First-principles data

compound	symmetry	case	functional	remark	result
bare Ru(0001) surface	-	reaction HfCp(NMe2)3 → C11H22HfN3* + H* (by C-H scission; HfCp(NMe2)3 = (cyclopentadienyl)tris(dimethylamido)hafnium) at a full inhibitor layer of 3-hexyne (bound by hexyne → C6H9* + ½ H2; 3.2 per nm²), less one molecule per cell,, slab cell with a surface area of 1.57 nm²	optB88-vdW//r2SCAN+rVV10	not checked against measurements	energy of the transition state with respect to the separated reactants 0.31 eV; barrier height measured from the adsorbed state 1.24 eV; inhibitor-induced shift in transition-state energy (inhibited minus uninhibited surface, each at its best site) 2.48 eV; E(adsorbed products) − E(separated reactants) -0.08 eV
Si(110) with adsorbed H covering the rest of the surface	-	band of the bend of SiH bonded to three Si (4 modes per cell) at the reacting site before the step GeH3* → GeH* + H2(g) (at two bonded surface atoms (Si-GeH3 and Si-H)), A_cell = 1.3 nm²	r2SCAN+rVV10	not checked against measurements; this method's intensities are noisy on Si and Ge, and weak ones by twofold or more	IR intensity per cell from the dynamic dipole normal to the surface 1.4 km/mol
gas-phase dissociation nOctSH⁻ (in loosely held pieces) → CH3CH2CH2CH2CH2CH2CH2CH2 + SH⁻	-	parent molecule: 1-octanethiol	ωB97M-V//ωB97X-D3(BJ)	not checked against measurements; the ion is at best metastable	dissociation energy (T = 0 K) 0.40 eV
CoSi2(110) slab with Co/Si termination and a CO adsorbate layer	-	lateral cell area: 1.21 nm²	RPBE//rev-vdW-DF2	not checked against measurements; the surface itself rearranges; a forced packing, past saturation	average E_ads at 13.2 adsorbates/nm², negative for exothermic adsorption -0.20 eV
Ti-doped rocksalt Al0.67Sc0.33N with Ti on 18.8% of cation sites and charge-compensating cation vacancies on 6.25%	-	stress-free, Al20Sc16Ti9N48 SQS supercell, one configuration	DFT-r2SCAN	the same calculation in r2SCAN+rVV10 missed its lab check	energy relative to the wurtzite phase -13.2 meV per formula unit
amorphous phase of InGaZnO4 (3 K/ps quench)	-	In atom (bonded to 5 O at 2.07 to 2.21 Å), no defects, quench #7	DFT-r2SCAN	such values missed their lab check, which had only other elements; a learned potential made the glass	¹¹⁵In NQCC (C_Q) 150 MHz; quadrupole asymmetry parameter η 0.55
CH3NH2 adsorbed on Si-terminated C54-TiSi2(111)	-	-	r2SCAN+rVV10//rev-vdW-DF2	the same calculation in rev-vdW-DF2 missed its lab check on binding energies	adsorption Gibbs free energy ΔG_ads(T, p) at T = 200 °C and p = 10 Pa, harmonic approximation 0.36 eV; adsorption Gibbs free energy ΔG_ads(T, p) at T = 300 °C and p = 10 Pa, harmonic approximation 0.61 eV; adsorption Gibbs free energy ΔG_ads(T, p) at T = 400 °C and p = 10 Pa, harmonic approximation 0.86 eV
NH-covered Mo(321)	-	lateral cell area: 1.11 nm²	r2SCAN+rVV10//rev-vdW-DF2	-	mean energy of formation per adsorbate from NH3(g) and H2(g) at 0.9 per nm² -1.45 eV; mean energy of formation per adsorbate from NH3(g) and H2(g) at 3.6 per nm² -1.43 eV; mean energy of formation per adsorbate from NH3(g) and H2(g) at 5.4 per nm² -1.35 eV; mean energy of formation per adsorbate from NH3(g) and H2(g) at 7.2 per nm² -1.28 eV; mean energy of formation per adsorbate from NH3(g) and H2(g) at 9.0 per nm² -1.26 eV; mean energy of formation per adsorbate from NH3(g) and H2(g) at 10.8 per nm² -1.16 eV
an isolated pair of neutral Cu and Y atoms	-	lowest electronic state found, relative to the separate atoms	scalar-relativistic Hartree-Fock	not checked against measurements	V(r = 0.6 Å) 1015.4 eV; V(r = 0.7 Å) 552.1 eV; V(r = 0.8 Å) 312.1 eV; V(r = 0.9 Å) 185.8 eV; V(r = 1 Å) 115.2 eV; V(r = 1.1 Å) 73.22 eV
the reaction AlH2(hfac)* → AlH2* + hfac* on Rh(111)	-	hfac: hexafluoroacetylacetonate	harmonic transition-state theory on RPBE//rev-vdW-DF2	a bond is so stretched that an adsorbate may be little more than its pieces; only an estimate, as no saddle converged	log10 of the reverse rate coefficient in s⁻¹ per surface site at 300 °C, for unit coverages of the reacting species 7.8
GeSi3	P-4m2, no. 115	Au at an interstitial site, chemically ordered alloy	r2SCAN with HSE06 band edges	a lower state may be missing; this method missed its lab check	q_max (stable charge states) 1 e
4H-SiC (space group P6₃mc) in which Sn replaces 6.25% of the Si atoms (3.0×10²¹ cm⁻³)	-	ordered array of neutral impurities on hexagonal (h) sites, 4 nearest-neighbor C, pure host's r2SCAN lattice, local symmetry 3m, spin-orbit coupling neglected	TASK on r2SCAN geometries	not checked against measurements; another form is close in energy, and other methods may prefer it	conduction band velocity normalized to the undoped band's at the level one electron per dopant would reach (corrected for the dopant array's band folding) 0.94; spectral weight retained by the unfolded CB at the energy that one electron per dopant would fill it to 93 %; tin admixture in the conduction band at the level reached if each dopant gave one electron 3.9 %; projection of the pristine host conduction band onto the atom the dopant replaces, at the Fermi energy assuming one electron per dopant 4.6 %
Si dangling bond backed by two O and one Si near the SiO2/Si(110) interface	-	distance from interface 1 into the amorphous SiO2: 1.4 Å	DFT-r2SCAN	one site in one model; the same calculation in HSE06 missed its lab check	effective correlation energy U_eff at charge state 0 0.96 eV
[PbCl2(H2O)](aq)	-	trigonal-pyramidal geometry, singlet state	B3LYP-D4/C-PCM with no outer waters	-	O–H distance for the bond involving the most positive hydrogen atom 0.972 Å; zero-point energy correction 66.1 kJ/mol; coordination number of Pb 3
M-phase (P21/c) HfO2 (-101) film with 8 layers of metal ions and vacuum on both sides	-	NH substituted for O on both faces, 1 per face per 35 Å² cell	r2SCAN+rVV10	the same calculation in HSE06 missed its lab check; sensitive to the arrangement of H; the k-mesh can miss a band edge	ionisation energy I from bulk E_v (mean of top and bottom faces) 6.41 eV
(-111) surface of β-ZrF4	-	reaction Zr* + F* + Hacac(g) → Zr(acac)* + HF(g) at a top Zr atom (originally bonded to 6 F), A = 1.80 nm² per surface cell	HSE06-D3(BJ)//r2SCAN+rVV10	not checked against measurements	ligand-uptake reaction energy -0.42 eV